Crystal & Space group & Functional & Remark & Energy of mixing from CaNb2O6 and CdNb2O6 in the P-31m structure [meV/atom] \\
\hline
Nb4CdCaO12 & C2/m & hybrid DFT (HSE06) & doubtful: it includes the strain energy of another functional's geometry & 1.260 \\